DFT-PBEsol run on Hg2ZnO3 (No. 36) (remark: without LO-TO splitting) finished: highest-frequency Γ mode without LO–TO splitting = 508 cm-1
PET-MAD-S 1.6 (machine-learned potential) run on FrNa2P (No. 59) (remark: without LO-TO splitting) finished: highest-frequency Γ mode without LO–TO splitting = 225 cm-1
DFT-PBEsol run on LiBa2CuP2 (No. 187) (remark: without LO-TO splitting) finished: highest-frequency Γ mode without LO–TO splitting = 422 cm-1
MACE-MPA-0 (machine-learned potential) run on PdNiZnIn (No. 216) (remark: without LO-TO splitting) finished: highest-frequency Γ mode without LO–TO splitting = 171 cm-1
EAM (force field) run on CoNi3Al3 (Imm2) (remark: doubtful: it relaxed to a cell whose proportions differ from the given one's by over 8%; without LO-TO splitting) finished: highest-frequency Γ mode without LO–TO splitting = 308 cm-1
DFT-PBEsol run on Ti5MoMn6 (Immm) (remark: without LO-TO splitting) finished: highest-frequency Γ mode without LO–TO splitting = 334 cm-1
MACE-MPA-0+D3(BJ) (machine-learned potential) run on Cs5CuSb2 (No. 166) (remark: without LO-TO splitting) finished: highest-frequency Γ mode without LO–TO splitting = 232 cm-1
PET-OMat-S (machine-learned potential) run on AuAg4In (No. 156) (remark: without LO-TO splitting) finished: highest-frequency Γ mode without LO–TO splitting = 156 cm-1
DFT (LDA) run on Zr2AuGe2 (No. 127) (remark: without LO-TO splitting) finished: highest-frequency Γ mode without LO–TO splitting = 281 cm-1
PET-OMat-S (machine-learned potential) run on Nb5Ru6Pd (Immm) (remark: without LO-TO splitting) finished: highest-frequency Γ mode without LO–TO splitting = 236 cm-1
PET-OMat-S (machine-learned potential) run on Sc3RhGaAl2Sn2 (No. 38) (remark: without LO-TO splitting) finished: highest-frequency Γ mode without LO–TO splitting = 330 cm-1
PET-OMat-S (machine-learned potential) run on Sc3Rh2Ag (No. 123) (remark: without LO-TO splitting) finished: highest-frequency Γ mode without LO–TO splitting = 295 cm-1
DFT-PBEsol run on SrAu2Ga (No. 194) (remark: without LO-TO splitting) finished: highest-frequency Γ mode without LO–TO splitting = 168 cm-1
DFT-PBEsol run on Ti2TaZn6 (No. 191) (remark: without LO-TO splitting) finished: highest-frequency Γ mode without LO–TO splitting = 272 cm-1
DFT-PBEsol run on CaIn2Bi2 (P63/mmc) (remark: without LO-TO splitting) finished: highest-frequency Γ mode without LO–TO splitting = 176 cm-1
PET-MAD-S 1.6 (machine-learned potential) run on Mg2Cd3Se3Te2 (R3m) (remark: without LO-TO splitting) finished: highest-frequency Γ mode without LO–TO splitting = 320 cm-1
DFT-PBEsol run on Sc2Zr2Ag (No. 139) (remark: without LO-TO splitting) finished: highest-frequency Γ mode without LO–TO splitting = 186 cm-1
DFT-PBEsol run on Mn2Fe4Ni (No. 166) (remark: without LO-TO splitting) finished: highest-frequency Γ mode without LO–TO splitting = 309 cm-1
MACE-MPA-0 (machine-learned potential) run on TiNbGe2Si2 (No. 5) (remark: without LO-TO splitting) finished: highest-frequency Γ mode without LO–TO splitting = 352 cm-1
rVV10 run on Ti2SbTe2 (No. 166) (remark: without LO-TO splitting) finished: highest-frequency Γ mode without LO–TO splitting = 251 cm-1
SevenNet-0 (machine-learned potential) run on SrCu2AsSb (No. 129) (remark: without LO-TO splitting) finished: highest-frequency Γ mode without LO–TO splitting = 179 cm-1
PET-MAD-S 1.6 (machine-learned potential) run on ordered InTe0.5S0.5 (No. 31) (remark: doubtful: it relaxed to a cell whose proportions differ from the given one's by over 8%; without LO-TO splitting) finished: highest-frequency Γ mode without LO–TO splitting = 306 cm-1
PET-OMat-S (machine-learned potential) run on Ni6Zn2Ge (No. 189) (remark: without LO-TO splitting) finished: highest-frequency Γ mode without LO–TO splitting = 277 cm-1
DFT-PBEsol run on ScZr4Co5 (No. 123) (remark: without LO-TO splitting) finished: highest-frequency Γ mode without LO–TO splitting = 268 cm-1
DFT-PBEsol run on LaIr2GaGe (No. 129) (remark: without LO-TO splitting) finished: highest-frequency Γ mode without LO–TO splitting = 270 cm-1
DFT-PBEsol run on Hf3Zr2Mn (Cmmm) (remark: without LO-TO splitting) finished: highest-frequency Γ mode without LO–TO splitting = 247 cm-1
SevenNet-l3i5 (machine-learned potential) run on SrRuNiO6 (No. 149) (remark: without LO-TO splitting) finished: highest-frequency Γ mode without LO–TO splitting = 664 cm-1
PET-MAD-S 1.6 (machine-learned potential) run on Sr2PdGa3 (No. 187) (remark: without LO-TO splitting) finished: highest-frequency Γ mode without LO–TO splitting = 219 cm-1
DFT-PBEsol run on SrScIn (P4/nmm) (remark: without LO-TO splitting) finished: highest-frequency Γ mode without LO–TO splitting = 190 cm-1
SevenNet-0 (machine-learned potential) run on CdGePAs (No. 9) (remark: without LO-TO splitting) finished: highest-frequency Γ mode without LO–TO splitting = 334 cm-1
PET-OMat-S+D3(BJ) (machine-learned potential) run on In2Ga6Se7S (No. 8) (remark: without LO-TO splitting) finished: highest-frequency Γ mode without LO–TO splitting = 305 cm-1
PET-OMat-S (machine-learned potential) run on Cs2SCl4Br2 (I4/mmm) (remark: without LO-TO splitting) finished: highest-frequency Γ mode without LO–TO splitting = 324 cm-1